Simulation summary

diamond-cubic Ge (Fd-3m), Au on Ge's site, at the measured lattice, charge -2, spin 1/2, about Cs symmetry, nucleus: Ge with 4 Ge at 2.43 to 2.46 Å, 6.12 Å from the atom with the most spin by HSE06 (remark: sensitive to the k-mesh; the isotropic part lacks core polarization) → ⁷³Ge isotropic HF parameter a -7.64 MHz, b(⁷³Ge) (hyperfine tensor with A∥ = a + 2b) -0.93 MHz